Simulation summary

Q: What does r²SCAN give for I at a vacancy trap site in copper (space group No. 225) (nearest neighbors of I: 12 Cu)?
A: The vibrational energy ħω of I in the fixed host (lowest of three modes) is 15 meV, the vibrational energy ħω of I in the fixed host (middle of three modes) is 15 meV and the vibrational energy ħω of I in the fixed host (highest of three modes) is 15 meV.